Simulation summary

Compound	Symmetry	System	Theory	Remark	Result
an extra Cl atom in amorphous Ta50Si20N30	-	mean over cells, most stable site half filled in equilibrium with ideal Cl2 gas	PBEsol on rescaled r2SCAN geometries	not checked against measurements; a site's energy may be too low, if the glass itself settled; a most stable site has a host atom moved to another place, and a lower one may have been missed; the glass itself settled at a site, which makes this unsure; a learned potential made the glass	log₁₀[p<sub>gas</sub>(25 °C)/bar] 2.3; log₁₀[p<sub>gas</sub>(100 °C)/bar] 3.7; log₁₀[p<sub>gas</sub>(400 °C)/bar] 6.1
bare Cu(111)	-	reaction Br* + H* → HBr (ligand's removal by adsorbed hydrogen; following HBr → Br* + H*), 0.88 nm² cell	rev-vdW-DF2//r2SCAN+rVV10	not checked against measurements; no saddle was found	E<sub>a</sub> 1.55 eV
gaseous CH2FCl	-	name: chlorofluoromethane	ωB97M-V//ωB97X-D3(BJ)	-	weight of Cl-centered 3p orbitals in the fragmented anion's excess-electron orbital 89 %; weight of C-centered 2p orbitals in the fragmented anion's excess-electron orbital 8 %; spatial extent (rms radius) of the excess-electron orbital in the fragmented anion 1.6 Å
CoCl adsorbed on Co/Si-terminated CoSi(100) precovered with 3.4 N(CH3)2 per nm²	-	1.17 nm² cell	RPBE//rev-vdW-DF2	the same calculation in rev-vdW-DF2 missed its lab check on clean surfaces	formation energy relative to Co(s), HCl(g) and H<sub>2</sub>(g) -0.68 eV; change in E<sub>ads</sub> with respect to the pristine surface (positive = less strongly bound) -0.09 eV
restructured form of amorphous SiO<sub>2</sub> with F	-	one impact of a neutral 5 eV O atom, at normal incidence, lateral offsets 0.56 Å from F (1.4 Å down from the top) and 0.92 Å from Si (2.3 Å down from the top), surface at 0 K, at F<sub>max</sub> on the projectile	r²SCAN	not checked against measurements; one trajectory, not a mean; a learned potential made the glass	potential energy change ΔE<sub>pot</sub> from the resting slab and far-off projectile 3.63 eV
the reactant complex of the gas-phase ligand exchange Ti(CH3)2Cp2 + AlCl3 → Ti(CH3)2CpCl + AlCpCl2	-	singlet	PW6B95-D3(BJ)//ωB97X-D3(BJ)	not checked against measurements	ΔH_298 with respect to the isolated reactants -96.9 kJ mol⁻¹
Ti diffusion along the coincidence interface of Ir(111) with N-terminated TiN(111)	-	matched at 16:13 surface cells, rotated by 13.9°, TiN strained by 0.8% and 0.8%	r²SCAN	this method missed its lab check; an idealized interface	substitutional Ti energy relative to the most stable Ti site there 0.69 eV; relative energy of the Ti interstitial or interstitialcy, referenced to the most stable Ti state there 0.00 eV
product complex for the gas-phase protonolysis reaction WH(O)2Cl + H2 → WH2(O)2 + HCl	-	singlet spin state	ωB97X-D3(BJ)	-	S<sub>rel</sub> (298 K, 1 bar, separated reactants as zero) -104.6 J/(mol K); Hirshfeld charge of the first reactant fragment -0.06 e
cobalt	P6<sub>3</sub>/mmc	migration of the S interstitial, FM, fastest diffusion direction in the (001) plane, P_S<sub>2</sub> = 1 bar, infinitely dilute solution, compound formation ignored	RPBE + harmonic transition-state theory	not checked against measurements	common logarithm of the permeability coefficient in atoms per metre per second at 100 °C -16.2; common logarithm of the permeability coefficient in atoms per metre per second at 400 °C -0.9; common logarithm of the permeability coefficient in atoms per metre per second at 800 °C 6.3
amorphous In-Ga-Zn oxide (In:Ga:Zn = 1:3:6)	-	Zn atom (bonded to 4 O at 1.92 to 2.02 Å), defect-free, quenched sample 7	HSE06 on r2SCAN geometries	such values missed their lab check; a learned potential made the glass	⁶⁷Zn quadrupolar coupling constant C_Q 9.6 MHz
aqueous conversion of [Zr(C6H5O)(OH)3(H2O)2] (distorted octahedral, singlet, ligand bound by 1 phenolic O) to [Zr(C6H5O)(OH)3(H2O)3] (pentagonal bipyramidal, singlet, ligand bound by 1 phenolic O)	-	balanced by liquid water; ligand, in any protonation state: phenolate	ωB97M-V/SMD//B3LYP-D4 with no outer waters	not checked against measurements	ΔG⦵ at 25 °C 34.7 kJ mol⁻¹
HCOOH on the fluorinated (111) surface of bixbyite In<sub>2</sub>O<sub>3</sub> carrying 3.4 bridging F atoms per nm²	-	non-dissociative adsorption, θ = 0.56 nm⁻²	r2SCAN+rVV10	at best metastable, as a reacted form is lower in r2SCAN+rVV10; a bond of the surface opens	adsorbate net charge from Bader analysis 0.02 e; VL shift upon adsorption -0.23 eV